Relaxed structures from a DFT study of the reaction PH2* + H* → PH* + H2(g) (elimination from an adsorbed fragment; the group's H leaves with the other site's H, and its P atom bonds to that site) at two bonded surface atoms (Ga-PH2 and As-H) on otherwise clean GaAs(110)

They can include metastable forms and reference structures, such as a clean host or a free molecule. Learned potentials proposed many of the starting structures, and made any amorphous part.

A slab (As30Ga30H13P), relaxed in r2SCAN+rVV10 with the first 24 atoms held:
74
Lattice="11.9806 0 0 0 11.2954 0 0 0 25" pbc="T T F"
H 0 0.529 6.033
H 3.994 0.529 6.033
H 7.987 0.529 6.033
H 1.997 3.73 6
H 5.99 3.73 6
H 9.984 3.73 6
H 0 6.176 6.033
H 3.994 6.176 6.033
H 7.987 6.176 6.033
H 1.997 9.378 6
H 5.99 9.378 6
H 9.984 9.378 6
As 0 1.412 7.282
As 3.994 1.412 7.282
As 7.987 1.412 7.282
Ga 1.997 2.824 7.282
Ga 5.99 2.824 7.282
Ga 9.984 2.824 7.282
As 0 7.06 7.282
As 3.994 7.06 7.282
As 7.987 7.06 7.282
Ga 1.997 8.472 7.282
Ga 5.99 8.472 7.282
Ga 9.984 8.472 7.282
Ga 0.006 5.58 9.247
Ga 3.986 5.575 9.246
Ga 7.986 5.573 9.234
Ga 0.003 11.222 9.244
Ga 3.992 11.217 9.242
Ga 7.991 11.212 9.238
As 1.993 4.158 9.298
As 5.988 4.17 9.278
As 9.988 4.168 9.29
As 1.996 9.803 9.3
As 5.986 9.804 9.295
As 9.991 9.803 9.293
As 7.997 1.32 11.249
Ga 6.006 2.74 11.228
As 7.979 6.971 11.248
As -0.001 1.314 11.272
As 4.004 1.343 11.251
Ga 1.992 2.743 11.275
Ga 9.99 2.744 11.255
As 3.978 6.944 11.289
As 0.01 6.952 11.289
Ga 2.001 8.399 11.288
Ga 5.972 8.381 11.264
Ga 9.987 8.369 11.254
As 5.998 4.156 13.206
As 5.993 9.835 13.245
As 9.967 9.8 13.239
Ga 4.054 0.041 13.341
As 1.997 4.116 13.315
As 9.964 4.17 13.256
Ga 7.975 5.604 13.301
As 2.034 9.877 13.269
Ga 7.987 11.247 13.302
Ga 11.955 11.219 13.328
Ga 0.009 5.568 13.359
Ga 4.001 5.57 13.367
Ga 1.776 2.235 14.839
Ga 9.868 2.324 14.8
Ga 2 8.023 14.809
Ga 5.993 8.003 14.811
Ga 9.981 7.976 14.814
Ga 6.182 2.667 15.088
As 7.931 1.09 15.479
As 11.786 1.09 15.508
As 0.012 6.817 15.489
As 3.993 6.83 15.491
As 7.977 6.788 15.47
As 3.622 0.909 15.653
H 3.85 3.835 16.034
P 4.584 2.812 16.71
